Simulation summary

1. SnPb3Ni4(001) (Pmmn): RPBE (remark: on (001), nearest to Ni) dissociative chemisorption energy of H2O with fragments on neighbouring sites at the RPBE level 0.71 eV